Calculated properties

Formula  Space group  Case  Theory  Largest spin moment on one atom [μB]  Energy relative to the unstrained cell [meV/atom]  Mean in-plane stress, positive in tension [GPa]
CsVAs2O7  C2  +3% biaxial strain in the (010) plane  DFT (PBEsol)  1.391  5.245  1.572